Calculations on H2S adsorbed on amorphous SiO2 with 4.1 Si-CH3 per nm² (coverage 0.69 per nm², intact) with ωB97M-V//r²SCAN+rVV10 (remark: not checked against measurements; one small patch, and a learned potential made the glass) yield an adsorption energy, negative when adsorption is favourable of -0.38 eV.
With ωB97M-V//r²SCAN+rVV10, we obtain for Cr(CO)6 adsorbed on Si(100)-(2×1) with one OH and one H per dimer, all OH on the same side of the row (adsorbed as the whole molecule, 0.85 per square nanometre) (remark: not checked against measurements; the clean slab may have lower forms) an adsorption energy, negative when adsorption is favourable of -0.59 eV.